compound, space group, method, calculated band gap [eV]
Y4Co4InGa, #83, PBEsol, 0.00